r²SCAN+rVV10 run on BaBe2As2 [I4/mcm] finished: density = 4.36 g/cm³, energy above competing phases = 80 meV/atom, cohesive energy = 3.94 eV/atom
r2SCAN run on Zr9N11 [Cm], ISPIN = 1 finished: density = 5.64 g/cm³, cohesive energy = 6.93 eV/atom, states at Fermi level = 0.234 per eV per atom
PBEsol run on MAX-phase Hf2SnN finished: density = 12.48 g/cm³, energy above competing phases = 26 meV/atom, states at Fermi level = 0.37 per eV per atom
r2SCAN run on tetragonal Rh2CoSb finished: density = 10.88 g/cm³, energy above competing phases = 123 meV/atom, cohesive energy = 4.70 eV/atom, states at Fermi level = 0.61 per eV per atom
r2SCAN run on Ba2Be2ZrO6 [C2/m] finished: density = 5.38 g/cm³, energy above competing phases = 33 meV/atom, cohesive energy = 6.34 eV/atom
r2SCAN run on Li5Cd2GaGe2O10 [P21] finished: density = 4.61 g/cm³, energy above competing phases = 10 meV/atom, cohesive energy = 4.43 eV/atom
r²SCAN+rVV10 run on Ta16W16O87Te [R3m] finished: density = 6.51 g/cm³, energy above competing phases = 75 meV/atom, cohesive energy = 6.89 eV/atom
r2SCAN run on germanium nitride [I-43d] finished: density = 5.77 g/cm³, energy above competing phases = 58 meV/atom, cohesive energy = 4.50 eV/atom; vs lab value: Ge3N4 (hexagonal): density 5.25 g/cm³ (powder, 298 K)
r2SCAN run on Sc2Hf3CN4 [Cmcm] finished: density = 9.85 g/cm³, energy above competing phases = 29 meV/atom, cohesive energy = 7.29 eV/atom, states at Fermi level = 0.19 per eV per atom
r2SCAN run on Ti3Fe9Al4 [P4/mmm] finished: density = 6.05 g/cm³, energy above competing phases = 60 meV/atom, cohesive energy = 4.62 eV/atom, states at Fermi level = 0.72 per eV per atom
r2SCAN run on Hf3CTe [Cmcm] finished: density = 12.38 g/cm³, energy above competing phases = 51 meV/atom, cohesive energy = 6.56 eV/atom, states at Fermi level = 0.26 per eV per atom
r2SCAN run on NiZn2 [Cmcm] finished: density = 8.58 g/cm³, energy above competing phases = 31 meV/atom, cohesive energy = 2.72 eV/atom, states at Fermi level = 0.33 per eV per atom
r2SCAN run on CsBa3HfTa2O9(BO3) [P4bm] finished: density = 6.82 g/cm³, energy above competing phases = 71 meV/atom, cohesive energy = 6.62 eV/atom
r2SCAN run on chalcopyrite copper indium diselenide [I-42d] finished: density = 5.68 g/cm³, energy above competing phases = -35 meV/atom, cohesive energy = 3.40 eV/atom; vs lab value: density 5.77 g/cm³ (chalcopyrite), cohesive energy 3.239 eV per atom (heat of atomization)
r2SCAN run on TiSi2P2SeS [Pnma] finished: density = 3.07 g/cm³, energy above competing phases = 10 meV/atom, cohesive energy = 4.45 eV/atom, states at Fermi level = 0.04 per eV per atom
r2SCAN run on Ca2HfTiO6 [R3] finished: density = 5.24 g/cm³, energy above competing phases = 48 meV/atom